When the reaction Ir(EtCp)(chd)* → Ir(cyclo[CH2CHCHCHCHCH])(EtCp)* + H* on Ir(211) (chd: 1,3-cyclohexadiene) is calculated with harmonic transition-state theory on rev-vdW-DF2 (remark: this method missed its lab check on barriers; an adsorbate's ring lies on the surface, and has nearly left its metal; DFT didn't follow the whole path), the log10 of the forward rate constant in s⁻¹ (200 °C) is 11.3, the log10 of the forward rate constant in s⁻¹ (300 °C) is 11.5, the log10 of the forward rate constant in s⁻¹ (400 °C) is 11.7 and the log10 of the backward rate constant in s⁻¹ (300 °C, per site at unit coverages) is -0.4.
We ran harmonic transition-state theory on rev-vdW-DF2 on the surface reaction RuCl2(CO)3(ads) + AlH3(ads) → RuCl(CO)3(ads) + AlH3Cl(ads) on Al/Ru-terminated RuAl(110) (remark: this method missed its lab check on barriers; a much lower path may exist; the path's real top is probably higher; only an estimate, as no saddle converged) and found that its log10 of the forward rate constant in s⁻¹ (200 °C, per site at unit coverages) is -11.0, its log10 of the forward rate constant in s⁻¹ (300 °C, per site at unit coverages) is -6.8, its log10 of the forward rate constant in s⁻¹ (400 °C, per site at unit coverages) is -3.8 and its log10 of the backward rate constant in s⁻¹ (300 °C, per site at unit coverages) is -9.6.